Computed values

r²SCAN-D4//PBE0-D3(BJ) run on the gas-phase reaction SiF2(CH3)2 → SiF2(CH2)(CH3) + H (remark: not checked against measurements) finished: reaction enthalpy at 298 K = 410.3 kJ/mol
r2SCAN run on AlN (space group #186), Be_Al at the (0001) I2 stacking fault, charge -1 (remark: not checked against measurements) finished: segregation energy (on the site nearest the fault plane, negative if bound, from the side of the polar fault on which the guest's energy is lower) = 0.312 eV, segregation energy (on the lowest site near the fault, negative if bound, from the side of the polar fault on which the guest's energy is lower) = 0.052 eV
RPBE + defect scattering theory run on Pt₂Si (space group #139), interstitial Cl atom (remark: not checked against measurements; a host atom left its site as it relaxed; may depend on the cell's size; spin-orbit coupling would change it) finished: residual resistivity in the dilute limit (averaged over directions) = 22.0 μΩ cm per at.%
HISS run on interstitial H near the SiO₂/Si₀.₇₅Ge₀.₂₅(001) interface, with the Si₀.₇₅Ge₀.₂₅ strained to Si, 5.6 Å into the amorphous SiO2 from interface 1, bonded to 1 O at charge +1, bonded to 1 Si at charge -1, Fermi level at the VBM of Si0.75Ge0.25, against H2 molecules (remark: one site in one model; its depth differs with its charge; not checked against measurements) finished: formation energy (charge -1) = 2.84 eV
B2GP-PLYP-D3(BJ)//ωB97X-D3(BJ) run on the gas-phase dissociative electron attachment e⁻ + Zn(allyl)Cl → ZnCl⁻ + allyl (remark: not checked against measurements) finished: thermochemical threshold energy at 0 K = 0.38 eV
r²SCAN + Kubo-Greenwood on PBEsol geometries run on Ti (space group #194), randomly distributed substitutional Al on Ti sites, 12.0 per 100 lattice sites, atoms at rest, averaged over directions (remark: not checked against measurements) finished: residual resistivity = 140 μΩ cm, residual resistivity per defect concentration = 12 μΩ cm per % of sites
B2GP-PLYP-D3(BJ)//ωB97X-D3(BJ) run on bond scission in a free Sn(SiH₃)₃ molecule to form Sn(SiH₃)₂ and SiH₃ (remark: not checked against measurements) finished: bond dissociation energy at 0 K = 1.98 eV
HSE06 run on oxygen vacancy (V_O) close to the interface between amorphous Al₂O₃ and amorphous InGa₃Zn₂O₈, 6.5 Å into the amorphous InGa3Zn2O8 from interface 2, at a site bonded to 1 Ga + 2 In + 1 Zn, Fermi level at the VBM of amorphous InGa3Zn2O8, against O2 molecules (remark: one site in one model; not checked against measurements) finished: formation energy (charge +1) = 2.07 eV, formation energy (charge 0) = 4.10 eV